Q: What does r2SCAN+rVV10 give for Ga3InHg2Te8 in P-4?
A: The cell volume per atom is 32.8 Å3/atom.

Task: estimate the DFT-PBE result for V2SiO4 in Fd-3m.
Answer: cell volume per atom 9.9 Å3/atom

Q: What does r2SCAN+rVV10 give for Cs2RbTe2 in C2/m?
A: The cell volume per atom is 50.5 Å3/atom.

Q: What does DFT-r2SCAN give for B20 CoSi in P213 (no spin)?
A: The cell volume per atom is 10.5 Å3/atom.